Computed values

PBEsol ΔSCF on r²SCAN+rVV10 geometries run on clean W(110) surface, surface W atom (bonded to 10 W, and to Ta of the adsorbate; level with the adsorbate-free surface's top heavy atom) beside reacted TaCl5 (split into Cl4Ta (on W) and Cl (on W)), surface coverage 0.88 nm⁻² (remark: its lab check passed, but had no case like this; other products may be lower) finished: W 4f7/2 core-level binding energy (CLBE, Fermi-level reference, aligned to one measured peak) = 30.96 eV, W 4f7/2 binding energy shift relative to the substrate peak = -0.43 eV